DFT results

[r2SCAN+rVV10] initially bare monoclinic WO3(001), after replacing 5.5 O per nm² by 2 F each, 1.08 nm² cell (remark: a rebuilt layer, which a real surface needn't reach; from a provisional projection): mean ICOHP of the intact back bonds to O before the modification (surface W bonded to 2 F of the added atoms) = -7.03 eV, mean ICOHP of the intact back bonds to O after the modification (surface W bonded to 2 F of the added atoms) = -7.26 eV
[r2SCAN+rVV10] restructured bare (001) surface of monoclinic ZrO2 following uptake of 8.4 HF per nm², lateral cell area of 1.07 nm² (remark: a rebuilt layer, which a real surface needn't reach; from a provisional projection): mean ICOHP of the intact back bonds to O before the modification (surface Zr bonded to 2 F of the added atoms) = -4.97 eV, mean ICOHP of the intact back bonds to O after the modification (surface Zr bonded to 2 F of the added atoms) = -3.97 eV
[r2SCAN+rVV10] initially bare amorphous InGaZnO4, after replacing 7.7 O per nm² by S, 1.16 nm² cell (remark: a rebuilt layer, which a real surface needn't reach; from a provisional projection; one patch of a glass that a learned potential made; the slab may be too thin): mean ICOHP of the intact back bonds to O before the modification (lifted surface Ga bonded to 2 S of the added atoms) = -4.63 eV, mean ICOHP of the intact back bonds to O after the modification (lifted surface Ga bonded to 2 S of the added atoms) = -6.50 eV